antimony telluride, freestanding sheet / PBEsol / ionization potential (IP) 4.98 eV